First-principles data

With DFT-PBEsol, we obtain for Li6Be3SiGe2 in #44 a compression modulus of 63 GPa. With DFT-r2SCAN, we obtain for the Mo_{Ti} defect in TiNi2Al3 in #123 (site fraction 1/4) an average DOS within approximately ±0.4 eV of the Fermi level of 0.480 states/eV per atom. Calculations on V5Al3 (100) in #119 (film thickness 7.4 Å) with HSEsol (remark: doubtful: it includes the strain energy of another functional's geometry) yield a specific surface energy of 2.63 J m-2. Calculations on a neutral In vacancy (site 3 of 3) in In3Ga5TeSe7 in P3m1 (48-atom cell, from the pure elements) with r²SCAN+D3(BJ) yield a formation energy of 2.50 eV. Calculations on the neutral Rh_{Ga} defect (next to 4 Fe and 8 Rh) in FeRh4AuGa2 in #123 (cell size N_atoms = 32) with DFT-PBEsol yield an average outward movement of the atoms coordinating the defect site of -0.003 Å and a largest host-atom relaxation distance of 0.126 Å. With DFT-r2SCAN, we obtain for the Au_{Pb} defect (site 1 of 4) in ordered PbSe0.375Te0.625 in #115 (site fraction 1/16) a cell parameter a of 6.374 Å, a c-axis length of 12.80 Å, a doped-site bond distance d_avg, averaged over the 6 nearest neighbours of 3.132 Å and a lattice volume change on a per-atom basis of -1.353 %. Calculations on a sheet of Cu2MoSe4 in P-42m (1 layer) with DFT-HSE06 yield a valence band maximum below the vacuum level of 5.84 eV. With r²SCAN+rVV10, we obtain for MoRu4Co (11-20) in #187 (film thickness 8.1 Å) a WF of 4.34 eV. With HISS, we obtain for GaB4As5 in #44 (remark: doubtful) a hole eff. mass (directional harmonic avg.) of 0.254 m0. Experimentally, Bi2Te3 (R-3m) has an ionisation energy of 5.3 eV (photoemission threshold). Calculations on a sheet of Bi2Te3 in R3m (2 layers) with r²SCAN+D4 yield a valence band maximum below the vacuum level of 5.33 eV. With N12, we obtain for Sr3PtGa3Ge2 (10-10) in #189 (film thickness 18.6 Å) a WF of 2.38 eV. Calculations on the Zn_{Ga} defect in Ta5GaSi2 in #69 (site fraction 1/4) with DFT-PBEsol yield a substitution energy of 0.88 eV. Calculations on the neutral Va_{V} defect (next to 2 Rh and 6 V) in V8Rh in #139 (supercell size: 27 atoms, chemical potential limit: Rh-rich) with r²SCAN+rVV10+SOC (remark: doubtful: it includes the strain energy of another functional's geometry) yield a formation energy of 3.01 eV. With vdW-DF3-opt2, we obtain for the (100) surface of CaNiRuGe2 in I-4m2 (4.0 Å film) a calculated band gap of 0.00 eV. Calculations on the (100) surface of CaMgP in I4/mmm (8.2 Å film) with DFT-r2SCAN yield a mean NN distance of 2.736 Å, a slab thickness between the outermost nuclei of 6.570 Å and a minimum interatomic distance of 2.590 Å. Calculations on Ag4CuZn5 (110) in #123 (film thickness 8.3 Å) with DFT-r2SCAN yield a specific surface energy of 1.07 J m-2. In experiments on Cd0.2Hg0.8Te (alloy, F-43m), the band gap is 0.16 eV (298 K, optical absorption). Calculations on ordered Cd0.2Hg0.8Te in #44 with DFT-HSE06 yield a calculated direct gap Eg,dir of 0.178 eV. With HSE06+D3(BJ), we obtain for the Se_{S} defect (3-fold site) in Bi3S4 in #166 (site fraction 1/16) an average DOS within approximately ±0.4 eV of the Fermi level of 0.281 states/eV per atom. With PET-MAD-S 1.6+D3(BJ) (machine-learned potential), we obtain for Cs2CuAuCl2Br4 in I4/mmm a compression modulus of 18 GPa. Calculations on the Mo_{Ti} defect in CaTi2O4 in #63 (site fraction 1/12) with DFT-PBEsol yield an average DOS within approximately ±0.4 eV of the Fermi level of 0.387 states/eV per atom, a net magnetic moment of the simulation cell (spin only) of 0.086 μB and a largest on-site spin moment of 0.394 μB. With DFT-HSE06, we obtain for S substituting for Te in Sc6CuTe2 in P-62m (1 in 6) an average DOS within approximately ±0.4 eV of the Fermi level of 0.704 states/eV per atom. Calculations on Pb2SnSTe2 in #156 with DFT-HSE06 yield a calculated max. energy gap near EF of 0.692 eV and a calculated gap between the highest occupied and lowest unoccupied levels of 0.692 eV. Calculations on the neutral Al_{Si} defect in LaAl2Si2 in #164 (45-atom host supercell, chemical potentials taken from the elemental phases) with PET-OMat-S (machine-learned potential) yield a formation energy of 0.83 eV. Calculations on the As_{Ge} defect (site 1 of 2) in SrLaIr4Ge4 in #123 (site fraction 1/16) with DFT-r2SCAN yield a cell parameter a of 4.197 Å, a c-axis length of 10.70 Å, a doped-site bond distance d_avg, averaged over the 5 nearest neighbours of 2.523 Å and a lattice volume change on a per-atom basis of 0.037 %.